DFT results

When Rh2Ti2La (space group I4/mmm) is calculated with DFT-PBEsol, the density of states within about 0.2 eV of the Fermi level is 0.908 states/eV per atom.
We ran hybrid DFT (HSE06) on the (100) surface of LaAu2Ag2 (space group I4/mmm) (8.0 Å film) (remark: doubtful) and found that its density of states within about 0.2 eV of the Fermi level is 0.352 states/eV per atom.
When Ni5Ru4V4(100) surface (space group I4/m) (film thickness 4.6 Å) is calculated with r2SCAN+rVV10, the density of states within about 0.2 eV of the Fermi level is 0.928 states/eV per atom.
When PtRh2(100) surface (space group I4/mmm) (film thickness 5.4 Å) is calculated with hybrid DFT (HSE06) (remark: doubtful), the density of states within about 0.2 eV of the Fermi level is 1.051 states/eV per atom.
When Au6Pd2Ta(001) surface (space group C2/m) (film thickness 12.2 Å) is calculated with DFT (r2SCAN) (remark: doubtful), the density of states within about 0.2 eV of the Fermi level is 0.595 states/eV per atom.
When Zr2BTe(11-20) surface (space group P6_3/mmc) (film thickness 5.4 Å) is calculated with DFT-PBEsol, the density of states within about 0.2 eV of the Fermi level is 0.781 states/eV per atom.
We ran TM on Cr2MoNbC2 (space group P4mm) and found that its density of states within about 0.2 eV of the Fermi level is 0.686 states/eV per atom.
When Sm2O2S (space group P-3m1) is calculated with DFT-PBEsol, the density of states within about 0.2 eV of the Fermi level is 2.988 states/eV per atom, the spin polarisation near the Fermi level is 100 % and the largest spin moment on one atom is 4.980 μB.
When SnRhSr(100) surface (space group P4/nmm) (film thickness 11.2 Å) is calculated with hybrid DFT (HSE06), the density of states within about 0.2 eV of the Fermi level is 0.375 states/eV per atom.
When Mg3La3Ir2Au (space group P-62m) is calculated with hybrid DFT (HSE06), the density of states within about 0.2 eV of the Fermi level is 0.574 states/eV per atom.
When CrV4Ti (space group C2/m) is calculated with hybrid DFT (HSE06), the density of states within about 0.2 eV of the Fermi level is 1.080 states/eV per atom.
When a thin (010)-oriented layer of Sn2In3Mg (about 14 Å thick, orientation given in the ordered crystal's axes, with antimony in place of the outermost tin) is calculated with DFT-PBEsol (remark: doubtful), the density of states within about 0.2 eV of the Fermi level is 0.390 states/eV per atom.
We ran DFT (r2SCAN) on Ir2Ta (space group Cmmm) and found that its density of states within about 0.2 eV of the Fermi level is 0.425 states/eV per atom.
We ran DFT (r2SCAN) on FeMn(11-20) surface (space group P-6m2) (film thickness 8.5 Å) and found that its density of states within about 0.2 eV of the Fermi level is 1.252 states/eV per atom, its spin polarisation near the Fermi level is -1.13 % and its largest spin moment on one atom is 3.832 μB.
We ran r2SCAN+D3(BJ)-ATM on Y3Sb2Te(10-10) surface (space group P-3m1) (film thickness 11.2 Å) and found that its density of states within about 0.2 eV of the Fermi level is 0.613 states/eV per atom.
When PdSrP(11-20) surface (space group P-6m2) (film thickness 6.1 Å) is calculated with DFT (r2SCAN), the density of states within about 0.2 eV of the Fermi level is 0.990 states/eV per atom.
When Zn9CaSr2(100) surface (space group C2/m) (film thickness 9.0 Å) is calculated with DFT-PBEsol (remark: doubtful), the density of states within about 0.2 eV of the Fermi level is 0.559 states/eV per atom.
When Al5CuRu4(101) surface (space group P4/mmm) (film thickness 11.8 Å) is calculated with hybrid DFT (HSE06), the density of states within about 0.2 eV of the Fermi level is 0.302 states/eV per atom.
We ran DFT (LDA) on NiHfGe (space group P6_3mc) and found that its density of states within about 0.2 eV of the Fermi level is 0.245 states/eV per atom.
We ran DFT (r2SCAN) on AlGa2Pd4Ca(10-10) surface (space group R-3m) (film thickness 3.7 Å) (remark: doubtful) and found that its density of states within about 0.2 eV of the Fermi level is 0.358 states/eV per atom.
When InScO(10-11) surface (space group R-3m) (film thickness 5.9 Å) is calculated with DFT (r2SCAN), the density of states within about 0.2 eV of the Fermi level is 0.255 states/eV per atom.
We ran DFT (r2SCAN) on the (110) surface of ScNi2Zn (space group P4/mmm) (8.8 Å film) and found that its density of states within about 0.2 eV of the Fermi level is 0.433 states/eV per atom.
We ran DFT (LDA) on SnAlS2(100) surface (space group I4/mcm) (film thickness 15.6 Å) and found that its density of states within about 0.2 eV of the Fermi level is 0.244 states/eV per atom.
When Heusler AlNi2Sc is calculated with optB86b-vdW, the density of states within about 0.2 eV of the Fermi level is 0.584 states/eV per atom and the mean Fermi velocity is 4.917 10⁵ m/s.
When NbHf2CN2(110) surface (space group I4mm) (film thickness 9.0 Å) is calculated with DFT (r2SCAN), the density of states within about 0.2 eV of the Fermi level is 0.312 states/eV per atom.
When the (100) surface of CaGa3Al (space group I4mm) (10.8 Å film) is calculated with DFT-PBEsol, the density of states within about 0.2 eV of the Fermi level is 0.346 states/eV per atom.
When a (11-20) film of WMoGe2 (about 10 Å thick, with As for the outermost Ge) is calculated with hybrid DFT (HSE06), the density of states within about 0.2 eV of the Fermi level is 0.416 states/eV per atom.
When a (0001) film of Ti6Bi2N (about 14 Å thick (on the ordered crystal's own axes), with Sb for the outermost Bi) is calculated with DFT (r2SCAN) (remark: doubtful: the cells may be in different spin or electronic states, so their differences needn't come from the stated change), the density of states within about 0.2 eV of the Fermi level is 0.872 states/eV per atom.
We ran DFT-PBEsol on ζ-Ti4N3(11-20) surface (film thickness 4.5 Å) and found that its density of states within about 0.2 eV of the Fermi level is 0.665 states/eV per atom.
When the (100) surface of SrNbIr (space group P4/nmm) (6.8 Å film) is calculated with DFT-PBEsol, the density of states within about 0.2 eV of the Fermi level is 1.400 states/eV per atom.
We ran r2SCAN+SOC on Sc5SbSe4 (space group Immm) and found that its density of states within about 0.2 eV of the Fermi level is 0.561 states/eV per atom.
We ran DFT (r2SCAN) on In2AuPt2La3Mg(010) surface (space group Amm2) (film thickness 13.2 Å) and found that its density of states within about 0.2 eV of the Fermi level is 0.694 states/eV per atom.